Compound	Space group	System	Functional	Remark	Result
bare (101)-oriented anatase TiO$_{2}$ surface	-	etch step *OH + *OH → *O + H2O(g) (H2O forming from OH and a neighbouring OH; once the site has reacted with 2 HBr), 1.16 nm² cell	r²SCAN+rVV10	not checked against measurements; includes a rearrangement after desorption	desorption energy of the gaseous product 0.82 eV
cubic Y$_{2}$O$_{3}$	Ia$\bar{3}$, No. 206	vacant Y site next to Ge at the Y position (Va$_\text{Y}$–Ge$_\text{Y}$), charge -1, spin 1/2, on the Y site with 6 O at a mean 2.28 Å and the Y site with 6 O at a mean 2.28 Å, about C1 symmetry, nucleus: Y with 6 O at 2.20 to 2.49 Å, 2.21 Å from the atom with the most spin	PBEsol on HSE06 geometries	this charge is never the stable one	net spin on the atom (in its Voronoi cell) -0.012 electrons
gaseous LaH(NEtMe)	-	name: (ethylmethylamido)hydridolanthanum	ωB97M-V//ωB97X-D3(BJ)	not checked against measurements	adiabatic electron affinity 0.65 eV
In-Zn-O in the amorphous phase (In:Zn at. ratio 1:3)	-	Zn atom (bonded to 4 O; 3.08 Å from the defect) at interstitial H (charge +1; as a hydroxyl; nearest metals Zn at 2.3 Å, Zn at 2.5 Å, In at 2.8 Å, In at 2.8 Å and In at 3.0 Å)	LAK on r²SCAN geometries	such values missed their lab check; a learned potential made the glass; includes a lasting rearrangement of the glass; the sign means little, as η is near 1	quadrupole coupling C_Q of ⁶⁷Zn 35.6 MHz
amorphous Ga-Zn oxide (Ga:Zn = 1:2)	-	O atom (neighbours Ga at 1.83 Å (which has 4 O), Ga at 1.99 Å (5 O), Zn at 2.05 Å (4 O), Zn at 2.43 Å (5 O)), defect-free, quenched sample 6	HSE06 ΔSCF on r²SCAN geometries	not checked against measurements; a learned potential made the glass	core-level O 1s binding-energy shift (relative to its element's mean in the defect-free film) -0.17 eV
Ga-Zn-O in the amorphous phase (Ga:Zn at. ratio 1:1)	-	O atom (bonded to 2 Ga and 1 Zn; 2.77 Å from the defect) at an O vacancy holding two H (charge 0; as two H on metals; the missing O was bonded to 2 Ga and 1 Zn; nearest metals Ga at 1.8 Å, Zn at 2.0 Å, Zn at 3.0 Å, Zn at 3.1 Å and Ga at 3.2 Å)	r2SCAN	such values missed their lab check; a learned potential made the glass; includes a lasting rearrangement of the glass	quadrupole coupling C_Q of ¹⁷O 4.93 MHz; field-gradient asymmetry η 0.13
diffusion of the interstitial Cu along the Σ7 (321)[-111] symmetric tilt grain boundary in rock-salt TiN	-	-	r2SCAN	not checked against measurements	segregation energy from the same defect in bulk TiN (negative if bound) -5.74 eV
baddeleyite-type HfO$_{2}$	-	Sc at the Hf position next to Al at the Hf position (Sc$_\text{Hf}$–Al$_\text{Hf}$), charge -1, spin 1/2, about C1 symmetry, nucleus: O with 1 Al at 1.87 Å, 1 Hf at 2.12 Å and 1 Sc at 2.76 Å, with the most spin	HSE06	this charge is never the stable one	principal ¹⁷O hyperfine value (smallest in size) 45.4 MHz; principal ¹⁷O hyperfine value (middle in size) 46.2 MHz; principal ¹⁷O hyperfine value (largest in size) -248 MHz; core-polarization part of the isotropic ¹⁷O hyperfine coupling 84.0 MHz